First-principles data

When rhombohedral Bi3InO6 (bismuth indium oxide) [R-3] is calculated with derived from the study of a defect (r2SCAN, against HSE06's band edges), and from the study of self-trapping (r2SCAN, with the carrier's self-interaction removed), the reaction energy for replacement of a hole by a proton is -0.69 eV.
We ran derived from the study of a defect (r2SCAN, against HSE06's band edges), and from the study of self-trapping (r2SCAN, with the carrier's self-interaction removed) on interstitial H in α-Cs2MoO4 [Pnma] and found that its reaction energy for replacement of a hole by a proton is -1.57 eV.
When A-type dysprosium oxide is calculated with derived from the study of a defect (r2SCAN, against HSE06's band edges), and from the study of self-trapping (r2SCAN, with the carrier's self-interaction removed), the reaction energy for replacement of a hole by a proton is -0.97 eV.
When a H interstitial defect (H_i) in monoclinic Pb2Ti3O8 (lead titanium oxide) [C2/m] is calculated with derived from the study of a defect (r2SCAN+rVV10, against HSE06's band edges), and from the study of self-trapping (r2SCAN+rVV10, with the carrier's self-interaction removed), the reaction energy for replacement of a hole by a proton is -0.80 eV.
We ran derived from the study of a defect (r2SCAN, against HSE06's band edges), and from the study of self-trapping (r2SCAN, with the carrier's self-interaction removed) on a H interstitial defect (H_i) in monoclinic Lu2O2(O2) [C2/m] and found that its reaction energy for replacement of a hole by a proton is -0.42 eV.